Computed values

r2SCAN on HSE06 geometries predicts that an yttrium atom occupying a germanium lattice site in hexagonal germanium oxide (charge +2, spin 3/2, about C1 symmetry, nucleus: Ge with 4 O at 1.74 to 1.79 Å, 1.79 Å from the atom with the most spin) (remark: a lower, rearranged state exists; a state with opposed spins is lower; the ground state is unsure; the sign means little, as η is near 1) has a germanium-73 quadrupole coupling constant (QCC) of 10.2 MHz.